Computed values

In_Zr in Rb2ZrCl4Br2 (space group I4/m, no. 87) (site fraction 1/4) was studied in DFT-r2SCAN (remark: doubtful), where its total magnetization of the cell equals 0.997 Bohr magnetons.
A neutral Ta-on-Mo antisite (site 1 of 3) in Ta3Mo3C4 (space group P4mm) (40-atom cell) was studied in DFT-PBEsol, where its near-Fermi-level density of states (DOS, window half-width ≈ 0.4 eV) equals 0.474 states/eV per atom.
Within DFT-HSE06, NiPt2AgCu4 (space group Pmm2) is found to have an atomic volume of 13.4 Å³ per atom.
Within DFT-HSE06, K4AgAu3C8 (space group Fmmm, no. 69) is found to have an enthalpy of formation of 0.23 eV per atom.